Computed values

KLiNpTe3 (space group P21/m)
functional: r²SCAN+rVV10
formation energy per atom: -1.2 eV/atom

SrHfP2 (space group R3m)
functional: DFT (r2SCAN)
formation energy per atom: -1.3 eV/atom

CsRh3S5 (space group C2/m)
functional: DFT (r2SCAN)
formation energy per atom: -0.7 eV/atom

PbB4S7 (space group Pmn21)
functional: DFT (r2SCAN)
formation energy per atom: -0.5 eV/atom